1. MoMnBa2O6 in No. 225: MACE-MPA-0 (machine-learned potential) shear modulus (Hill average) 49.63 GPa, Young's modulus (Hill average) 130.2 GPa, elastic constant C11 164.0 GPa, elastic constant C12 90.78 GPa, elastic constant C44 60.86 GPa, Poisson's ratio (Hill average) 0.312
2. Al2Zn2S2Se3 in No. 164: PET-MAD-S 1.6+D3(BJ) (machine-learned potential) shear modulus (Hill average) 22.86 GPa, Young's modulus (Hill average) 58.73 GPa, elastic constant C11 112.4 GPa, elastic constant C12 43.15 GPa, elastic constant C13 17.13 GPa, elastic constant C33 59.20 GPa